DFT results

Crystal; Case; Theory; Remark; log10 of the forward rate constant in s⁻¹ at 200 °C; log10 of the forward rate constant in s⁻¹ at 300 °C; log10 of the forward rate constant in s⁻¹ at 400 °C
MoOCl₄* dissociation to MoOCl₃* + Cl* on H/Mo(321) with 10.8 H atoms/nm²; 1.11 nm² cell; harmonic transition-state theory on optB88-vdW//rev-vdW-DF2; "the same calculation in rev-vdW-DF2 missed its lab check on clean surfaces' barriers; it may split as it lands; may be too fast, as any rise to the separated fragments isn't counted"; 12.6; 12.6; 12.6